First-principles data

According to r2SCAN+rVV10, CO2 (space group Pa-3) (+1.5% uniaxial strain along [110]) (remark: doubtful) has a direction-averaged hole mass m$_h$ (harmonic mean) of 5.242 mₑ.
According to r2SCAN, PbSn4Te5 (space group C2/m) (remark: doubtful: the gap is so narrow that the bands may be inverted) has a direction-averaged hole mass m$_h$ (harmonic mean) of 0.042 mₑ.
At the r2SCAN level, monoclinic zirconium(IV) oxide (space group P2$_1$/c) (under +1.5% shear between [010] and [100]) (remark: doubtful) shows a direction-averaged hole mass m$_h$ (harmonic mean) of 2.592 mₑ.
At the rVV10 level, C$_6$H$_{11}$NO$_2$ (space group P-1) (uniaxial strain ∥ [010]: +0.5%) (remark: doubtful: the cell isn't fully relaxed) shows a direction-averaged hole mass m$_h$ (harmonic mean) of 7.508 mₑ, a strain energy E$_s$ of -0.067 meV per atom and a σ$_{uniaxial}$ (tensile > 0) of 0.159 GPa.
According to r2SCAN, ZnGa$_2$SnO$_6$ (space group R3) (uniaxial strain ∥ [11-20]: +1%) has a direction-averaged hole mass m$_h$ (harmonic mean) of 1.978 mₑ, a strain energy E$_s$ of 0.896 meV per atom and a σ$_{uniaxial}$ (tensile > 0) of 2.413 GPa.
According to r2SCAN-L, MgZnO$_2$ (space group I-42d) (biaxially strained by -0.75% in the (001) plane) (remark: doubtful) has a direction-averaged hole mass m$_h$ (harmonic mean) of 0.992 mₑ.
According to HSE12s, MnNiTe$_2$O$_8$ (space group P-3m1) (remark: doubtful: the run may have ended in a false, metastable or unconverged electronic or spin state) has a direction-averaged hole mass m$_h$ (harmonic mean) of 0.689 mₑ and a largest single-site spin moment (m$_{max}$) of 2.939 Bohr magnetons.
At the r2SCAN level, SrCaSb (space group I4/mmm) shows a direction-averaged hole mass m$_h$ (harmonic mean) of 1.472 mₑ.